Hf at the Mo Σ3 (112) symmetric tilt GB with [1-10] tilt axis (bcc), substitutional at the most compressed Mo site, one solute per 0.73 nm²
functional: r2SCAN
remark: this method missed its lab check
energy change on moving the solute from a substitutional site in bulk Mo to the segregation site: 0.14 eV